an N dangling bond (backed by three Si) near the interface of Si3N4 on Si(111), 5.2 Å into the amorphous Si3N4 from interface 1, total charge 0, reaction: N• + H2 → N-H + H; r²SCAN (remark: one path at one site in one model; not checked against measurements); energy of the transition state relative to the neutral passivated site alone and a free H atom 0.21 eV; energy of the final state relative to the neutral passivated site alone and a free H atom 0.03 eV